Simulation summary

r2SCAN+rVV10 gives the ligand transfer F* + AlH(CH3)2 → H* + AlF(CH3)2, which hands H to a top Al atom (originally bonded to 3 O and 3 F) on (0001) surface of fluorinated α-Al2O3, 15.3 F atoms/nm² (lateral cell area of 1.37 nm²) a Bader charge of the reacting F atom at the transition state of -0.91 e and a Bader charge of the reacting H atom at the transition state of -0.80 e.